Calculated properties

- AlGa₂InSb₄ (Cm, #8): DFT-PBE (remark: doubtful: it includes the strain energy of another functional's geometry) energy of formation -0.13 eV/atom
- Sn₂Cd₂SeTe₃ (P4/mmm, #123): MACE-MPA-0 (machine-learned potential) energy of formation -0.34 eV/atom